{"formula": "HfNbS4", "sg": "P2/m", "case": "freestanding sheet, 2 layers", "xc": "PBE+D3(BJ)", "density of states within about 0.2 eV of the Fermi level [states/eV per atom]": 0.411}
{"formula": "IrCoCdSi(110) surface", "sg": "P4mm", "case": "4.0 Å film", "xc": "optB88-vdW", "density of states within about 0.2 eV of the Fermi level [states/eV per atom]": 1.133, "spin polarisation near the Fermi level [%]": -44.07, "largest spin moment on one atom [μB]": 1.270}
{"formula": "C40 VSi2", "sg": "P6422", "case": "(0001) surface, 8.4 Å film", "xc": "DFT (r2SCAN)", "density of states within about 0.2 eV of the Fermi level [states/eV per atom]": 0.378, "spin polarisation near the Fermi level [%]": -15.81, "largest spin moment on one atom [μB]": 1.352}
{"formula": "L12 Fe3Ge(111) surface", "case": "4.1 Å film", "xc": "DFT (PBEsol)", "density of states within about 0.2 eV of the Fermi level [states/eV per atom]": 1.131, "largest spin moment on one atom [μB]": 2.330}